DFT results

p(2×2)-O/Ir(111) (0.25 ML, fcc hollow), N atom (in C10H28N5Ta; bonded to 2 C and Ta; N-C 1.45 to 1.46 Å, N-Ta 2.01 Å; one of 3 alike) of reacted Ta(NMe2)5 (split into C10H28N5Ta (on Ir and O) and 2 × H (on Ir)), coverage 0.98 × 10¹⁴ cm⁻²; r2SCAN+rVV10 (remark: other products may be lower); vertical position with respect to the top non-H surface atom prior to adsorption: 3.0 Å
hydroxylated (-111) surface of monoclinic HfO2 with 2.3 terminal and 2.3 bridging OH groups per nm², Cl atom (in Cl3MoO; bonded to Mo, and to Hf of the surface; Cl-Mo 2.47 Å, Cl-surface Hf 2.70 Å; one of 2 alike) of the adsorbed product of the step O-H* + MoOCl4 → O-MoOCl3* + HCl, coverage 0.76 × 10¹⁴ cm⁻²; r2SCAN+rVV10 (remark: the product may have lower forms); vertical position with respect to the top non-H surface atom prior to adsorption: 0.5 Å
bare α-Al2O3(0001), C atom (bonded to N and 2 C; C-N 1.36 Å, C-C 1.40 to 1.41 Å) of intact adsorbed benzotriazole, coverage 0.73 per nm²; r2SCAN+rVV10; vertical position with respect to the top non-H surface atom prior to adsorption: 4.3 Å
ZrO2(-111) (monoclinic, hydroxylated, bridging OH at 4.5 nm⁻²), F atom (bonded to Zr of the surface; F-surface Zr 1.99 Å; one of 2 alike) of reacted NF3 (split into NO (with O from the slab, with no bond to the surface) and 3 × F (on Zr)), coverage 0.75 × 10¹⁴ cm⁻²; r2SCAN+rVV10 (remark: other products may be lower); vertical position with respect to the top non-H surface atom prior to adsorption: 0.7 Å
Ru(0001) (clean surface), F atom (in F5W; bonded to W, and to Ru of the surface; F-W 1.97 Å, F-surface Ru 2.21 Å; one of 2 alike) of the adsorbed product of the step WF6 → WF5* + F*, coverage 0.99 × 10¹⁴ cm⁻²; r2SCAN+rVV10 (remark: the product may have lower forms); vertical position with respect to the top non-H surface atom prior to adsorption: 2.2 Å
bare NiSi(010), in the setting Pnma, whose b is the shortest axis, N atom (in C6H18N3Si; bonded to 2 C and Si; N-C 1.47 to 1.48 Å, N-Si 1.79 Å) of reacted SiH(NMe2)3 (split into C6H18N3Si (on Si) and H (on Ni)), coverage 0.89 per nm²; r2SCAN+rVV10 (remark: the thin slab distorts; the surface is metastable, as it has a lower form; other products may be lower); vertical position with respect to the top non-H surface atom prior to adsorption: 2.3 Å